[r2SCAN] gallium nitride (P6_3mc), Cu on Ga's site at the threading edge (a-type) dislocation, Burgers vector 1/3⟨11-20⟩, line along [0001], glide plane (1-100), core structure: 8 ring, one defect per 10.4 Å of line (remark: this method missed its lab check in Si; the clean core has a lower form, which was corrected for): binding energy to the dislocation (positive if they attract, Fermi level 0.5 eV above the valence band) = 1.92 eV, binding energy to the dislocation (positive if they attract, Fermi level 2.03 eV above the valence band) = 1.69 eV
[HSE06 on r²SCAN geometries] aluminum nitride (P6_3mc), Fe on Al's site at the perfect basal screw dislocation, Burgers vector 1/3⟨11-20⟩, line along ⟨11-20⟩, core structure: shuffle set, in the middle of a six-membered ring, one defect per 12.4 Å of line (remark: the same calculation in r2SCAN missed its lab check in Si): binding energy to the dislocation (positive if they attract, Fermi level 0.27 eV above the valence band) = 1.01 eV, binding energy to the dislocation (positive if they attract, Fermi level 5.28 eV above the valence band) = 1.33 eV
[dielectric-dependent r²SCAN hybrid on r²SCAN geometries] silicon (Fd-3m), interstitial Ru at the perfect screw dislocation, Burgers vector 1/2⟨110⟩, line along ⟨110⟩, core structure: glide set, reconstructed with a double period, one defect per 15.4 Å of line (remark: the same calculation in r2SCAN missed its lab check): binding energy to the dislocation (positive if they attract, charge 0) = 0.95 eV
[HSE06 on r²SCAN geometries] zinc oxide (P6_3mc), interstitial Na at the threading screw (c-type) dislocation, Burgers vector [0001], line along [0001], lowest core structure found, one defect per 10.4 Å of line (remark: the same calculation in r2SCAN missed its lab check in Si; the core shifts or is rebuilt, so it depends on the defects' spacing): binding energy to the dislocation (positive if they attract, charge +1) = 2.02 eV